Computed values

RPBE run on α-tin (Fd3̄m) finished: density of electronic states g(E) within roughly 0.2 eV on either side of the Fermi level = 0.086 states/eV per atom